DFT results

K3Bi3Te2SSe3 in Cm, #8 by DFT-PBEsol -> cell volume per atom 31.3 Å³/atom
cubic antiperovskite Ca3AuN, +1.2% uniaxial strain parallel to [001] by optB88-vdW (remark: without LO-TO splitting) -> maximum zone-center phonon frequency (no LO-TO splitting) 345 cm^-1